Calculated properties

| crystal | space group | case | theory | result |
|---|---|---|---|---|
| Cd₀.₅Mg₀.₅GeAs₂ | I4̄2d | random substitutional alloy | r2SCAN+rVV10 | mixing energy -0.3 meV/atom; interaction parameter -0.005 eV per shared site; density 4.90 g/cm³; volume above Vegard's law 0.0 % |
| rocksalt yttrium monoselenide | Fm3̄m | (110) surface plane, a half-occupied layer of YSe termination above YSe | DFT (r2SCAN) | surface energy 0.81 J/m2 |
| CaFeSi2O6 | C2/c | - | r2SCAN+U | nearest neighbours (Si–O) 1.59 Å; nearest neighbours (Fe–O) 2.09 Å; nearest neighbours (Ca–O) 2.33 Å |
| tetragonal MgZnTe₂ | I4̄2d | Te_Zn center | r2SCAN+rVV10 with HSE06 band edges | transition level above valence band (-1/-2) 1.68 eV; transition level below conduction band (-1/-2) 1.11 eV |